DFT results

orthorhombic CI2Se4 [Pna2_1, No. 33] was studied in r2SCAN+D3(BJ) (remark: doubtful: it relaxed to a cell whose proportions differ from the given one's by over 8%), where its formation energy per atom equals 0.12 eV per atom.